Calculated properties

Crystal	Space group	Case	Functional	Remark	Result
Ca5PdAg4	P4/mmm	-	PET-OMAD-S (machine-learned potential)	-	elastic constant C44 24.82 GPa; polycrystalline Poisson's ratio ν (Hill average) 0.297; v_L (polycrystal) 3.710 km s⁻¹; isotropic aggregate V_S 1.995 km s⁻¹; Debye temperature from elastic constants 231.7 K
Co2PtNi3	P3m1	-3.6% biaxial strain in the (0001) plane, other dimensions held	GGA-PBEsol	doubtful	magnetocrystalline anisotropy per atom (positive favours an easy axis over an easy plane) 0.268 meV atom⁻¹; uniaxial magnetocrystalline anisotropy constant K_u (positive for easy axis) 4.035 MJ/m³
rhombohedral CoAgBi₆	R3̄	in the unit cell of CoAgSn₆	r²SCAN	-	N(E) within ~0.2 eV of E_F 0.619 states/eV per atom
CoNiB	Aem2	-	PET-OMat-S (machine-learned potential)	without LO-TO splitting	highest Γ-point phonon frequency 532 cm⁻¹
monoclinic Ca₃CdZn₂N₂As₂	Pm	-	r²SCAN	-	calculated E_gap 0.48 eV
orthorhombic Cr₃Rh₁₃	Amm2	at p = 8 GPa	GGA-PBEsol	doubtful	cell length a 7.405 Å; unit-cell parameter b 7.419 Å; c 7.464 Å; crystallographic density D_x 12.10 g cm⁻³; average nearest-neighbor distance 2.565 Å; shortest Rh–X distance (X in the first shell) 2.530 Å
trigonal Bi₂CN₂O₂	P3̄m1	-	LDA	without LO-TO splitting	highest Γ-point phonon frequency 2063 cm⁻¹
Ga3Al2N4P	R3m	+2.4% uniaxial strain along [0001]	MS-B86bl	-	N(E) within ~0.2 eV of E_F 0.073 states/eV per atom
orthorhombic Mo₂InGaO₈	Imm2	at p = 5 GPa	WC	-	N(E) within ~0.4 eV of E_F 0.367 states/eV per atom; spin polarisation in the vicinity of the Fermi level 36.11 %; highest spin moment of any atom 0.988 Bohr magnetons
orthorhombic Ag₃GeS₄	Pmn2₁	uniaxial strain ε = +1% along [001]	r²SCAN	-	cell length a 7.768 Å; unit-cell parameter b 6.836 Å; c 6.721 Å; crystallographic density D_x 4.881 g cm⁻³; average nearest-neighbor distance 2.334 Å; shortest Ge–X distance (X in the first shell) 2.230 Å
hexagonal Zr₄GaSiC₂	P6̄m2	(101̄0) plane strained biaxially by +1.2%	r²SCAN	-	volume per atom 16.9 Å³ per atom
tetragonal SnGe₇C₂	I4̄m2	-	r²SCAN	-	volume per atom 19.2 Å³ per atom